Calculations on the S-C pair (S_{Ge}–C_{Ge}) in diamond-cubic Ge (Fd-3m, #227) (net spin 1 μB at charge +1 and 0 μB at charge 0) with r²SCAN (remark: from an extrapolated curve; such barriers missed their lab check, and real ones can be far lower) yield a classical barrier for hole capture at charge state 0 (configuration-coordinate diagram) of 0.00 eV. Calculations on the Ga(CH₃CH)(C₂H₅)₂ + CH₄ abstraction channel of the gas-phase Ga(C₂H₅)₃ + CH₃ reaction with ωB97M-V//ωB97X-D3(BJ) yield an Eckart κ(T) for the highest transition state at T = 100 °C of 5.9, an Eckart κ(T) for the highest transition state at T = 200 °C of 2.8, an Eckart κ(T) for the highest transition state at T = 300 °C of 2 and an Eckart κ(T) for the highest transition state at T = 400 °C of 1.7. Calculations on monolayer H-WTe2 on a polar monolayer of α-In2Se3-type Ga2S3 (1×1 on 1×1 cells, the polar layer strained to fit, the polar layer's dipole towards H-WTe2, which lies on its fourfold side) with optB86b-vdW (remark: not checked against measurements) yield a step in the planar-averaged electrostatic potential, upper vacuum minus lower of 1.487 V. Calculations on a 6-atom Mg cluster on Pt(111) (unreacted with the surface) with r²SCAN+rVV10 (remark: this method missed its lab check; a larger cell may hold a lower, longer shape; the program warned about an electronic state) yield an E(heaped or upright) − E(flat-lying) of 1.69 eV.